At the optB88-vdW on rev-vdW-DF2 geometries level, an ordered monolayer of the phosphonic acid C6H2F5O3P (R-PO(OH)2 → RPO3H* + ½ H2, R = pentafluorophenyl) on clean Cu(111) (grafting density 3.04 molecules/nm², 1 per simulation cell) (remark: not checked against measurements) shows a per-molecule reaction energy ΔE$_{r}$ (from the uncoated surface and gaseous reactant, ΔE$_{r}$ < 0 favorable) of -1.92 eV.